According to HSE06, Pd6InAs in P4/mmm has a theoretical bandgap of 0.00 eV.
According to r2SCAN+rVV10, C14H13N3O3 in Cc has a theoretical bandgap of 1.93 eV.
According to HSE06, RbKPbBr4 in I4mm has a theoretical bandgap of 2.77 eV.
At the HSE06 level, FeCoGaSi in F-43m shows a theoretical bandgap of 0.00 eV.
According to HSE06, SrMnF4 in I4/mcm has a theoretical bandgap of 5.08 eV.
At the HSE06 level, CoTaO4 in P2/c shows a theoretical bandgap of 3.22 eV.
According to HSE06, ZrSnO4 in C2/c has a theoretical bandgap of 5.08 eV.
According to r²SCAN, Zr2Co3Cu in P63/mmc has a theoretical bandgap of 0.00 eV.
According to HSE06, Li2Tl3NpF9 in P-3m1 has a theoretical bandgap of 3.79 eV.
At the r²SCAN level, Mg4Pt5Sn6 in R3m shows a theoretical bandgap of 0.00 eV.
At the HSE06 level, AgZrO(AsO4) in C2/c shows a theoretical bandgap of 3.85 eV.
At the r²SCAN level, Sr5Pd2Sn in I4/mcm shows a theoretical bandgap of 0.00 eV.